Calculated properties

At the PBEsol level, wurtzite SrO with 4 Be on Sr sites in a 16-formula-unit supercell (disorder modeled by one quasirandom supercell at zero stress) (remark: not checked against measurements; the wurtzite cell is probably only metastable; the wurtzite cell's phonons weren't tested) shows a relative energy with respect to the NaCl-type structure of 66.5 meV per formula unit.